Computed values

HSE06@PBE gives diamond cubic Si(111) in Fd3̄m (hydrogen-terminated film, 12.5 Å thick) an electron affinity (EA) of 3.50 eV.